First-principles data

## C₉H₁₂N₂O₄ (space group P2₁)
r2SCAN+rVV10 results
N 2p orbital occupancy per atom: 2.8
band center ε_2p − E_VBM of occupied N states: -4.94 eV

## Co2NiSi2 (space group Pmma)
DFT (r2SCAN) results
Co 3d orbital occupancy per atom: 8.0
occupied Co 3d band centre relative to EF: -2.22 eV
Ni 3d orbital occupancy per atom: 8.9
occupied Ni 3d band centre relative to EF: -2.15 eV
Si 3p orbital occupancy per atom: 2.9
occupied Si 3p band centre relative to EF: -4.45 eV

## Ni₂RhSb (space group I-4m2)
DFT (r2SCAN) results
Ni 3d orbital occupancy per atom: 8.9
occupied Ni 3d band centre relative to EF: -1.68 eV
Rh 4d orbital occupancy per atom: 8.5
occupied Rh 4d band centre relative to EF: -2.94 eV
Sb 5s orbital occupancy per atom: 1.5
occupied Sb 5s band centre relative to EF: -11.12 eV

## C₂Mg₂TiZr₃ (space group P3m1)
DFT (r2SCAN) results
Zr 4d orbital occupancy per atom: 3.0
occupied Zr 4d band centre relative to EF: -2.14 eV
Ti 3d orbital occupancy per atom: 2.8
occupied Ti 3d band centre relative to EF: -1.81 eV
C 2p orbital occupancy per atom: 3.3
occupied C 2p band centre relative to EF: -3.28 eV

## NaBaAgGeS4 (space group I-4)
DFT (r2SCAN) results
Ag 4d orbital occupancy per atom: 9.8
band center ε_4d − E_VBM of occupied Ag states: -3.32 eV
Ba 5p orbital occupancy per atom: 6.0
band center ε_5p − E_VBM of occupied Ba states: -12.95 eV
Ge 4s orbital occupancy per atom: 1.2
band center ε_4s − E_VBM of occupied Ge states: -10.50 eV

## Mn₃S₈Ta₂ (space group Pbam)
DFT (r2SCAN) results
Mn 3d orbital occupancy per atom: 5.4
occupied Mn 3d band centre relative to EF: -2.89 eV
Ta 5d orbital occupancy per atom: 3.9
S 3p orbital occupancy per atom: 4.5
occupied S 3p band centre relative to EF: -3.37 eV

## RhZnZr₄ (space group I422)
DFT (r2SCAN) results
Zr 4d orbital occupancy per atom: 3.1
occupied Zr 4d band centre relative to EF: -1.40 eV
Rh 4d orbital occupancy per atom: 8.4
occupied Rh 4d band centre relative to EF: -3.05 eV
Zn 3d orbital occupancy per atom: 9.9
occupied Zn 3d band centre relative to EF: -7.32 eV

## LaAu4Al8Si (space group I4/mmm)
DFT (r2SCAN) results
La 5d orbital occupancy per atom: 2.3
occupied La 5d band centre relative to EF: -2.79 eV
La 4f orbital occupancy per atom: 0.2
occupied La 4f band centre relative to EF: -1.95 eV
Au 5d orbital occupancy per atom: 9.5
occupied Au 5d band centre relative to EF: -6.29 eV

## AlPd₂Sn₄ (space group R-3m)
DFT (r2SCAN) results
Sn 5p orbital occupancy per atom: 2.5
occupied Sn 5p band centre relative to EF: -3.34 eV

## BaGa₂Mg₂Pd₂ (space group R-3m)
DFT (r2SCAN) results
Ba 5p orbital occupancy per atom: 6.0
occupied Ba 5p band centre relative to EF: -13.79 eV
Pd 4d orbital occupancy per atom: 9.5
occupied Pd 4d band centre relative to EF: -3.16 eV
Ga 4s orbital occupancy per atom: 1.5
occupied Ga 4s band centre relative to EF: -6.14 eV

## AgGa₃La (space group I4mm)
DFT (r2SCAN) results
Ga 4s orbital occupancy per atom: 1.1
occupied Ga 4s band centre relative to EF: -6.48 eV
Ga 4p orbital occupancy per atom: 2.1
occupied Ga 4p band centre relative to EF: -3.12 eV

## GaOSeTl (space group Pca2₁)
r2SCAN+rVV10 results
Tl 6s orbital occupancy per atom: 1.8
band center ε_6s − E_VBM of occupied Tl states: -4.63 eV
Tl 6p orbital occupancy per atom: 1.0
band center ε_6p − E_VBM of occupied Tl states: -2.71 eV
Ga 4s orbital occupancy per atom: 0.7
band center ε_4s − E_VBM of occupied Ga states: -7.58 eV

## WPt9In2 (space group P4/mmm)
DFT (r2SCAN) results
W 5d orbital occupancy per atom: 4.7
occupied W 5d band centre relative to EF: -4.24 eV
Pt 5d orbital occupancy per atom: 9.0
occupied Pt 5d band centre relative to EF: -3.65 eV
In 5s orbital occupancy per atom: 1.2
occupied In 5s band centre relative to EF: -6.66 eV

## Cu₂La₄N (space group C2/m)
DFT (r2SCAN) results
N 2p orbital occupancy per atom: 3.9
occupied N 2p band centre relative to EF: -3.01 eV

## Cs₅InP₄Se₁₂ (space group P4₂/m)
r2SCAN+rVV10 results
Se 4p orbital occupancy per atom: 4.6
band center ε_4p − E_VBM of occupied Se states: -2.02 eV

## Cl₂IrP (space group P3m1)
r2SCAN+rVV10 results
Ir 5d orbital occupancy per atom: 7.9
band center ε_5d − E_VBM of occupied Ir states: -1.89 eV
P 3p orbital occupancy per atom: 3.0
Cl 3p orbital occupancy per atom: 5.3
band center ε_3p − E_VBM of occupied Cl states: -2.87 eV

## O₃₂TaTi₁₅ (space group P-4m2)
r2SCAN+U results
Ti 3d orbital occupancy per atom: 1.9
occupied Ti 3d band centre relative to EF: -6.31 eV
Ta 5d orbital occupancy per atom: 2.3
occupied Ta 5d band centre relative to EF: -7.24 eV
O 2p orbital occupancy per atom: 4.9
occupied O 2p band centre relative to EF: -5.54 eV

## As₂CaNiRu (space group I-4m2)
DFT (r2SCAN) results
As 4p orbital occupancy per atom: 3.9
occupied As 4p band centre relative to EF: -4.44 eV

## CrF₁₀Sb (space group P2₁/c)
r2SCAN+U+rVV10 results
F 2p orbital occupancy per atom: 5.5
band center ε_2p − E_VBM of occupied F states: -2.65 eV

## Fe₇Ni₅ (space group Cmmm)
DFT (r2SCAN) results
Fe 3d orbital occupancy per atom: 6.7
occupied Fe 3d band centre relative to EF: -3.10 eV
Ni 3d orbital occupancy per atom: 8.8
occupied Ni 3d band centre relative to EF: -2.48 eV

## Al₂CCo₂La₂ (space group C2/m)
DFT (r2SCAN) results
Al 3p orbital occupancy per atom: 2.2
occupied Al 3p band centre relative to EF: -2.12 eV
C 2p orbital occupancy per atom: 3.1
occupied C 2p band centre relative to EF: -3.73 eV

## CrMoNiRh (space group Pmmm)
DFT (r2SCAN) results
Mo 4d orbital occupancy per atom: 5.3
occupied Mo 4d band centre relative to EF: -2.96 eV
Cr 3d orbital occupancy per atom: 5.0
occupied Cr 3d band centre relative to EF: -2.15 eV
Ni 3d orbital occupancy per atom: 8.7
occupied Ni 3d band centre relative to EF: -2.28 eV

## Ga₁₂La₂Ru (space group P4/nbm)
DFT (r2SCAN) results
Ga 4s orbital occupancy per atom: 1.0
occupied Ga 4s band centre relative to EF: -6.56 eV
Ga 4p orbital occupancy per atom: 2.0
occupied Ga 4p band centre relative to EF: -3.46 eV

## Ce₉O₂₀Y (space group P-1)
DFT (r2SCAN) results
Ce 5d orbital occupancy per atom: 1.3
occupied Ce 5d band centre relative to EF: -2.47 eV
Ce 4f orbital occupancy per atom: 0.9
occupied Ce 4f band centre relative to EF: -0.94 eV
Y 4d orbital occupancy per atom: 1.1
occupied Y 4d band centre relative to EF: -2.10 eV

## CsMo₂O₁₁P₂ (space group P2₁/c)
r2SCAN+U results
Cs 5p orbital occupancy per atom: 6.0
band center ε_5p − E_VBM of occupied Cs states: -6.85 eV
Mo 4d orbital occupancy per atom: 3.4
band center ε_4d − E_VBM of occupied Mo states: -4.97 eV
P 3p orbital occupancy per atom: 1.0
band center ε_3p − E_VBM of occupied P states: -6.26 eV

## FeNV₃ (space group Cmcm)
DFT (r2SCAN) results
V 3d orbital occupancy per atom: 3.8
occupied V 3d band centre relative to EF: -2.20 eV
Fe 3d orbital occupancy per atom: 6.8
occupied Fe 3d band centre relative to EF: -2.53 eV
N 2p orbital occupancy per atom: 4.1
occupied N 2p band centre relative to EF: -6.26 eV

## RbTl2WF6 (space group C2/m)
r2SCAN+U results
W 5d orbital occupancy per atom: 3.8
band center ε_5d − E_VBM of occupied W states: -2.51 eV
F 2p orbital occupancy per atom: 5.6
band center ε_2p − E_VBM of occupied F states: -5.03 eV

## C₂In₃Y₇ (space group Cmmm)
DFT (r2SCAN) results
Y 4d orbital occupancy per atom: 1.9
occupied Y 4d band centre relative to EF: -2.06 eV
In 5s orbital occupancy per atom: 1.2
occupied In 5s band centre relative to EF: -5.62 eV
In 5p orbital occupancy per atom: 2.5
occupied In 5p band centre relative to EF: -1.64 eV

## Ti2CoIrAs2 (space group Pm)
DFT (r2SCAN) results
As 4s orbital occupancy per atom: 1.6
band center ε_4s − E_VBM of occupied As states: -11.92 eV
As 4p orbital occupancy per atom: 3.8
band center ε_4p − E_VBM of occupied As states: -4.14 eV

## GeNiTa₂ (space group P-1)
DFT (r2SCAN) results
Ta 5d orbital occupancy per atom: 4.1
occupied Ta 5d band centre relative to EF: -2.50 eV
Ni 3d orbital occupancy per atom: 8.7
occupied Ni 3d band centre relative to EF: -2.70 eV
Ge 4s orbital occupancy per atom: 1.3
occupied Ge 4s band centre relative to EF: -9.77 eV

## AgCd₂GaSe₄ (space group I-42m)
r2SCAN+rVV10 results
Ga 4p orbital occupancy per atom: 1.7
Se 4p orbital occupancy per atom: 4.9
band center ε_4p − E_VBM of occupied Se states: -2.53 eV

## AuSb2 (space group Pnnm)
r2SCAN+rVV10 results
Au 5d orbital occupancy per atom: 9.5
occupied Au 5d band centre relative to EF: -5.55 eV
Sb 5s orbital occupancy per atom: 1.8
occupied Sb 5s band centre relative to EF: -9.44 eV
Sb 5p orbital occupancy per atom: 3.3
occupied Sb 5p band centre relative to EF: -3.43 eV